{"compound": "C2H5 on Me-amd-precovered Rh(111) (2.5 Me-amd/nm²)", "system": "1.57 nm² cell, Me-amd: N,N'-dimethylacetamidinate", "method": "rev-vdW-DF2", "shortest bond from adsorbate C to surface Rh [Å]": 2.11, "longest C-H bond length within the adsorbate [Å]": 1.12, "C-C bond length within the adsorbate [Å]": 1.52}